At the HSE06 level, Sn on Si's site near the interface of pseudomorphic Si0.75Ge0.25 on Si(001) (2.0 Å from interface 1 into the Si, bonded to 4 Si atoms) (remark: one site in one model; shallow levels aren't counted) shows a stable charge state across the Si0.75Ge0.25 band gap of 0.00 e.
According to r2SCAN+rVV10//rev-vdW-DF2, the reaction Rh(C2H4)2(acac)* → Rh(CH3C(O)CHC(CH2)O)(C2H4)2* + H* on Rh(211) precovered with 11.2 B per nm² (1.78 nm² cell, acac: acetylacetonate) (remark: the same calculation in rev-vdW-DF2 missed its lab check on clean surfaces' barriers; the slab's lower magnetic state isn't used; it binds differently on the clean surface) has a transition-state energy relative to that on the clean surface, both referenced to the gas phase of 0.42 eV.
At the optB86b-vdW on r2SCAN geometries level, Sc migration by the vacancy mechanism in NiAl in Pm-3m (on Al's site, paired with a vacancy of Al) (remark: not checked against measurements; an upper bound; activation energies built on it missed their lab check) shows a migration barrier in all three dimensions of 1.92 eV and a peak energy of the highest impurity–vacancy exchange step, measured from the most strongly bound impurity–vacancy pair of 1.14 eV.
According to DD-RSH-CAM, Ca on Al's site in Al2SbAs in P-4m2 (an ordered alloy) has a distance between Ca and its nearest neighbor As in the +1 charge state of 2.79 Å, a displacement of Ca from the lattice site in charge state +1 of 0.51 Å, a distance between Ca and its nearest neighbor As in the 0 charge state of 2.75 Å, a displacement of Ca from the lattice site in charge state 0 of 0.50 Å, a distance between Ca and its nearest neighbor As in the -1 charge state of 2.77 Å and a displacement of Ca from the lattice site in charge state -1 of 0.42 Å.
At the transition-state theory on rev-vdW-DF2//r2SCAN+rVV10 level, the reaction PH3(g) + CH3* → PH2* + CH4(g) (exchange with a surface group; the molecule's H atom bonds to the surface group's C atom, and the rest of the molecule stays on the surface) at a surface Ga atom at the trench's edge on otherwise clean GaAs(001)-β2(2×4) surface (next to an H-covered As atom, in-plane cell area 2.55 nm²) (remark: not checked against measurements) shows a log rate (base 10, s⁻¹ per free site) with the gas at 1 Torr as the initial state, at 400 °C of -3.2, a log rate (base 10, s⁻¹ per free site) with the gas at 1 Torr as the initial state, at 550 °C of -2.2, a log rate (base 10, s⁻¹ per free site) with the gas at 1 Torr as the initial state, at 700 °C of -1.5, a log10(k/s⁻¹) from the adsorbed state at 400 °C of 3.2, a log10(k/s⁻¹) from the adsorbed state at 550 °C of 4.9 and a log10(k/s⁻¹) from the adsorbed state at 700 °C of 6.0.
At the detailed balance with unit sticking on rev-vdW-DF2 level, AlCp adsorbed on Al-terminated D023-ZrAl3(110) (remark: this method missed its lab check on binding energies) shows a log10 of the rate constant for desorption in s⁻¹ at 200 °C of -2.1, a log10 of the rate constant for desorption in s⁻¹ at 300 °C of 1.0 and a log10 of the rate constant for desorption in s⁻¹ at 400 °C of 3.2.
At the ωB97M-V//ωB97X-D3(BJ) level, the gas-phase protolysis Ti(CH3)2Cp2 + N2H4 → Ti(NH2NH)(CH3)Cp2 + CH4 (remark: this method missed its lab check on activation energies) shows an activation enthalpy ΔH‡ at 298 K for the singlet pathway from isolated reactants of 111.5 kJ mol⁻¹.
At the r2SCAN level, tellurium on the phosphorus sublattice at the P-core 90° Shockley partial dislocation in indium phosphide in F-43m, No. 216 (Burgers vector 1/6⟨112⟩, line along ⟨110⟩, glide plane (111), core structure: glide set, with the double-period reconstruction, one defect per 16.7 Å of line) (remark: this method missed its lab check in Si; includes the potential of a charged line, which depends on the cell) shows an E_b to the dislocation (E_b > 0 attractive), E_F − E_VBM = 0.49 eV of -0.01 eV and an E_b to the dislocation (E_b > 0 attractive), E_F − E_VBM = 1.03 eV of 0.75 eV.